DFT results

Q: What does DFT-PBEsol give for an Er dopant on an In site in IGZO in R3m, no. 160 (ordered model, charge q = 0) (remark: its small supercell probably lowers the symmetry)?
A: The on-site spring constant k_min of erbium in the most compliant direction is 8.7 eV/Å², the middle eigenvalue of the on-site force-constant matrix of Er is 17.2 eV/Å² and the on-site IFC of Er (stiffest axis) is 17.2 eV/Å².

Q: What does DFT-PBEsol give for Er on In's site in bixbyite In2O3 in Ia-3 (C2-symmetric In site, neutral)?
A: The on-site spring constant k_min of erbium in the most compliant direction is 14.4 eV/Å², the middle eigenvalue of the on-site force-constant matrix of Er is 16.9 eV/Å² and the on-site IFC of Er (stiffest axis) is 17.9 eV/Å².

Q: What does DFT-r2SCAN give for an Er dopant on a Ga site in gallium mononitride (uncharged)?
A: The on-site spring constant k_min of erbium in the most compliant direction is 19.6 eV/Å², the middle eigenvalue of the on-site force-constant matrix of Er is 23.1 eV/Å² and the on-site IFC of Er (stiffest axis) is 23.1 eV/Å².